DFT results

r²SCAN+U run on NiAs2O6 [P-31m], (10-12) surface finished: ionization potential (IP) = 7.59 eV
HSE06+D3 run on SbSiSe3 [P21/c] finished: computed bandgap = 1.82 eV
Boltzmann equation in the hybrid HSE06 run on K2ZnSnTe4 [I-42m], temperature: 300 finished: direction-averaged lattice thermal conductivity κ_lat at 300 K from the HSE06 phonon BTE = 1.00 W m⁻¹ K⁻¹, lattice thermal conductivity along the least conductive direction at 300 K (BTE, HSE06) = 0.53 W m⁻¹ K⁻¹, κ_L anisotropy (max/min) at 300 K from the HSE06 phonon BTE = 3.69, mean relative phonon linewidth at 300 K (BTE, HSE06) = 3.50 %, fractional contribution of the wave-like channel to κ_ph at T = 300 K (BTE, HSE06 force constants) = 8.00 %
r²SCAN run on Zn2SiS2 [Pmn21], (110) surface finished: surface formation energy = 0.86 J/m^2